Computed values

According to DFT-r2SCAN, the Be_Ga-V_N complex in wurtzite gallium(III) nitride (P63mc, no. 186) (charge +2, Cs symmetry, local vibrational mode: the 5th highest of 5, in a phonon gap) has a normalized kinetic energy distribution (KED) weight in the mode for a neighboring N atom 1.71 Å away from the defect's Be of 0.32, a KE(defect Be)/KE(mode) of 0.22, a KE(N)/KE(mode) for N at 1.69 Å from defect Be (higher ratio of 2 such atoms) of 0.12, a mode kinetic energy fraction on N at 1.69 Å from the defect Be atom (lower value of 2 such neighbors) of 0.09 and a tilt of the defect Be atom's oscillation direction away from the c-axis of 14 °.
At the DFT-r2SCAN level, the B_C-F_i complex in 4H-silicon carbide (4H polytype, charge +2, Cs symmetry, local vibrational mode: the highest of 2, mainly a stretch of F-B) shows a KE(defect B)/KE(mode) of 0.65, a KE(defect F)/KE(mode) of 0.25, a fraction of the mode's kinetic energy on a Si atom 1.90 Å from the defect's B atom of 0.02 and a tilt of the defect B atom's oscillation direction away from the c-axis of 58 °.
According to DFT-r2SCAN, the Lu_Hf-S_O complex in monoclinic hafnium dioxide (charge +3, at a 3-fold site of O, C1 symmetry, local vibrational mode: the 2nd highest of 2, mainly a stretch of O-S) (remark: may lie within the host's longitudinal optical band) has a normalized kinetic energy distribution (KED) weight in the mode for a neighboring O atom 1.60 Å away from the defect's S of 0.59, a KE(defect S)/KE(mode) of 0.28 and a normalized kinetic energy distribution (KED) weight in the mode for a neighboring O atom 1.57 Å away from the defect's S of 0.04.
At the DFT-r2SCAN level, the H_i-H_i complex in zinc-blende indium(III) phosphide (charge 0, D2d symmetry, local vibrational mode: the 3rd highest of 3, mainly a rattling of the whole H2 molecule) shows a fractional contribution of one of the defect's two hydrogen atoms to the kinetic energy of the mode of 0.48, a fraction of the mode's kinetic energy on the other of the two defect H atoms of 0.48 and an angular deviation from ⟨100⟩ of the motion of one atom of the defect's hydrogen pair of 2 °.